Computed values

HSE12 predicts that 4H-ZnS (space group P63mc) (-2% uniaxial strain along [11-20]) has a calculated band gap of 3.74 eV. When unstrained ZnS (4H, P63mc) is measured, the band gap is 3.85 eV.
DFT-r2SCAN gives LiSe2Y (space group P3m1, #156) a density of 4.170 g/cm³, a mean distance to the nearest neighbour of 2.616 Å, a lattice constant a of 4.109 Å, a lattice constant c of 6.910 Å and a mean distance from the Se site to its first shell of neighbours of 2.767 Å.
rVV10 gives ZrSn2Se4Te2 (space group P3m1) a density of states within about 0.2 eV of the Fermi level of 0.238 states/eV per atom.
SevenNet-0 (machine-learned potential) predicts that InScZnO4 (space group R3m) (remark: without LO-TO splitting) has a highest zone-center phonon of 585 cm⁻¹.
PET-OMAD-S (machine-learned potential) gives CN2Re9 (space group P-62m, #189) a shear modulus (Hill average) of 200.0 GPa, a Young's modulus (Hill average) of 511.3 GPa, a highest zone-centre vibration of the computed cell of 667.4 cm⁻¹, an energy of mixing from Re3N and Re3C in the P-6m2 structure of -11.03 meV/atom, a Poisson's ratio (Hill average) of 0.278 and a longitudinal speed of sound in a polycrystal of 5.764 km/s.
DFT-HSE06 gives Cd4MgO5 (space group I-4, #82) (ε_[001] = -0.75%, uniaxial) a calculated smallest direct gap of 1.635 eV, an energy relative to the unstrained cell of 0.093 meV/atom and a uniaxial stress, positive in tension of -0.255 GPa.
DFT-PBEsol predicts that GeSn (space group C2/m, #12) has a volume of 22.6 Å³ per atom.
DFT-PBEsol predicts that Cs2GaO4Sc (space group P2/m, #10) has a hole mass (harmonic mean over directions) of 0.856 m_e, a shear modulus (Hill average) of 48.49 GPa, a Young's modulus (Hill average) of 126.0 GPa, a Poisson's ratio (Hill average) of 0.299 and a longitudinal speed of sound in a polycrystal of 5.264 km/s.
DFT-PBEsol predicts that Ba5Bi2OS (space group P4/mmm, #123) has a formation energy of -1.58 eV per atom.
DD-PBE0 predicts that Al4GaP5 (space group I-4, #82) (under biaxial strain of +0.5% in the (110) plane) has a calculated band gap of 2.26 eV.
DFT-r2SCAN predicts that Hf2MnTi3 (space group R-3m, #166) has a density of states within about 0.2 eV of the Fermi level of 1.207 states/eV per atom.
r2SCAN+rVV10 gives AsB2N (space group P-4m2, #115) an energy of mixing from BN and BAs in the F-43m structure of 755.5 meV/atom.
rVV10 predicts that Hf2ZrSnSe8 (space group P3m1) (+1.2% shear strain between [11-20] and [0001]) has a lowest optical phonon at the zone centre (negative if imaginary) of 14.40 cm⁻¹.
TPSS gives Al6BAs7 (space group R3m) (remark: doubtful: it includes the strain energy of another functional's geometry) a formation energy of -0.32 eV per atom.
DFT (LDA) gives CdS (space group P42/mnm, #136) (ε_[110] = -1.2%, uniaxial) a calculated band gap of 0.94 eV. In experiments on unstrained CdS (P63mc), the band gap is 2.4 eV (295 K).
DFT-r2SCAN gives C2GaKO6 (space group R-3, #148) (remark: without LO-TO splitting) a highest zone-center phonon of 1422 cm⁻¹.